Simulation summary

When a (100)-oriented Na3GaI4 surface (#139) (16.0 Å slab) is calculated with r2SCAN+SOC (remark: doubtful: it includes the strain energy of another functional's geometry), the surface formation energy is 0.12 J/m2.
We ran r2SCAN meta-GGA on a (010)-oriented SrAuSbTe3 surface (#11) (8.8 Å slab) and found that its ionization potential is 4.71 eV.
When a (10-10)-oriented trititanium aluminide surface (#194) (19.7 Å slab) is calculated with r2SCAN meta-GGA, the electron work function is 3.36 eV.
When NbVO5 (#2) is calculated with mBEEF (remark: doubtful: it includes the strain energy of another functional's geometry), the enthalpy of mixing ΔH_mix from the C2/m end members Nb2O5 and V2O5 is 23.17 meV atom⁻¹.
When the (11-20) surface of Y4Ag2InGa (R-3m) (5.1 Å film) is calculated with r2SCAN meta-GGA, the mean distance to the closest neighbouring atom is 2.980 Å, the film thickness t from the outermost nuclear positions is 2.891 Å and the minimum nearest-neighbour distance is 2.894 Å.
When Nb4Pd8TlInGa2 (#69) is calculated with PET-MAD-S 1.6 (machine-learned potential), the bulk elastic modulus is 134 GPa.
We ran SCAN+rVV10 on a neutral V_Cl center in Rb5H3Cl2 (#12) (30-atom simulation cell, with respect to the elemental phases) (remark: doubtful: it includes the strain energy of another functional's geometry) and found that its formation energy is 4.89 eV.
When a Zn_Ga center (14-fold site) in Rh2NiGa3 (#123) (1 out of 12) is calculated with vdW-DF2, the near-Fermi-level density of states (DOS, window half-width ≈ 0.4 eV) is 0.443 states/eV per atom.
We ran r2SCAN meta-GGA on Y2IrSi2 (#12) and found that its near-Fermi-level density of states (DOS, window half-width ≈ 0.2 eV) is 0.592 states/eV per atom.
We ran DFT (PBEsol) on Mg3AgCu2 (#123) and found that its V/N is 15.9 Å3/atom.
We ran HSE06 hybrid DFT on a (10-10)-oriented Zr2CuZn6 surface (#164) (9.3 Å slab) and found that its near-Fermi-level density of states (DOS, window half-width ≈ 0.2 eV) is 0.463 states/eV per atom.
We ran DFT (PBEsol) on a (110)-oriented MnPd2In surface (#225) (6.7 Å slab) and found that its magnetic moment is 1.08 μ_B/atom.
We ran HSE06 hybrid DFT on the (100) surface of InGa2Al2P5 (I-4m2) (3.9 Å film) and found that its calculated electronic band gap is 2.45 eV.
We ran DD-RSH-CAM on calcium tungstate (#88) and found that its calculated largest energy gap near the Fermi level is 7.589 eV and its calculated gap between the highest occupied and lowest unoccupied levels is 7.589 eV.
When Rh5Pd (#123) is calculated with r2SCAN+SOC, the near-Fermi-level density of states (DOS, window half-width ≈ 0.2 eV) is 1.440 states/eV per atom.
When an Au_Pt center in L12-ordered CoPt3 (1 out of 24) is calculated with HSE06 hybrid DFT, the energy of substitution is 0.60 eV.